Computed values

Q: What does HSE06 give for the (100) orthorhombic Al$_{3}$P$_{2}$Sb surface [Imm2, orthorhombic] (slab thickness = 12.1 Å)?
A: The theoretical band gap is 1.67 eV.

Q: What does r2SCAN give for a neutral Mn vacancy in MnIr3Al2 [P4/mmm] (24-atom cell) (remark: doubtful: the result may have an error that comes from the set-up or the analysis)?
A: The mean outward shift of the defect site's first shell of neighbours is -0.038 Å.

Q: What does WC give for triclinic RbSeS$_{2}$ [P1, triclinic]?
A: The mean electron mass is 0.78 electron masses.

Q: What does r2SCAN give for tetragonal SrLa$_{4}$Mg [P4/mmm, tetragonal]?
A: The theoretical band gap is 0.00 eV.

Task: estimate the HSE06 result for a (111) film of NbW (about 7 Å thick, with Ta for the outermost Nb).
Answer: work function 3.60 eV

Q: What does LDA give for a neutral Zr-site vacancy (V$_{\mathrm{Zr}}$) in cubic ordered Hf$_{0.5}$Zr$_{0.5}$Fe$_{2}$ [F$\bar{4}$3m, cubic] (24-atom supercell, referenced to the pure elements) (remark: doubtful: it includes the strain energy of another functional's geometry)?
A: The defect formation energy is 4.08 eV.

Task: estimate the mBEEF result for rhombohedral LiLa$_{2}$TaO$_{6}$ [R$\bar{3}$, rhombohedral].
Answer: hole mass (harmonic mean over directions) 1.430 m_e

Task: estimate the r2SCAN result for the (110) surface of AgCu2 [I4/mmm] (9.6 Å film).
Answer: density of states within about 0.2 eV of the Fermi level 0.238 states/eV per atom

Task: estimate the HSE06 result for Co substituting for Ag in phi-AgIn2 [I4/mcm] (1 in 8).
Answer: substitution energy 1.16 eV

Q: What does r²SCAN+rVV10 give for pyroxene-type FeGeO$_{3}$?
A: The density of states within about 0.4 eV of the Fermi level is 0.148 states/eV per atom, the spin polarisation near the Fermi level is -94.11 % and the largest spin moment on one atom is 3.599 μB.

Task: estimate the HSE06 result for neutral antisite Y on the Al sublattice (Y$_{\mathrm{Al}}$) (8-fold site) in tetragonal Y$_{5}$PdAl$_{4}$ [P4/mmm, tetragonal] (40-atom supercell, referenced to the pure elements) (remark: doubtful: it includes the strain energy of another functional's geometry).
Answer: defect formation energy 1.77 eV

Q: What does r2SCAN give for tetragonal Ir$_{3}$Co$_{5}$ [I$\bar{4}$m2, tetragonal]?
A: The lattice constant a is 3.669 Å, the lattice constant c is 14.80 Å, the density is 14.52 g/cm³, the mean distance to the nearest neighbour is 2.561 Å and the mean distance from Ir to its 12 nearest neighbours is 2.612 Å.

Q: What does PBEsol give for a neutral Zn-site vacancy (V$_{\mathrm{Zn}}$) (site 3 of 7) in orthorhombic Au$_{3}$Zn$_{13}$ [Amm2, orthorhombic] (supercell of 32 atoms, under gold-rich conditions)?
A: The defect formation energy is 0.21 eV.

Q: What does r²SCAN+D3(BJ) give for a neutral Te-site vacancy (V$_{\mathrm{Te}}$) in tetragonal Zr$_{3}$Te$_{2}$ [I4/mmm, tetragonal] (cell size N$_{atoms}$ = 25)?
A: The density of states within about 0.4 eV of the Fermi level is 0.677 states/eV per atom.

Task: estimate the r²SCAN+rVV10 result for the (100) orthorhombic LaCo$_{2}$AsN surface [Cmcm, orthorhombic] (slab thickness = 7.5 Å).
Answer: density of states within about 0.2 eV of the Fermi level 0.512 states/eV per atom, spin polarisation near the Fermi level -40.57 % and largest spin moment on one atom 1.403 μB

Task: estimate the LDA result for the (010) monoclinic InAl$_{2}$NAs$_{2}$ surface [Cm, monoclinic] (slab thickness = 7.5 Å).
Answer: ionization potential 5.16 eV